Formula; Symmetry; System; Theory; Result
Ag2MgTeSe4; #74; -0.5% (010) biaxial strain; r2SCAN; "longest Se–neighbour distance in the first coordination sphere 2.890 Å; ε_⊥ (normal to the (010) plane) 0.544 %"
AsSe; #14; under 2 GPa; r²SCAN+D3(BJ); "longest Se–neighbour distance in the first coordination sphere 2.408 Å; volume change -9.497 %"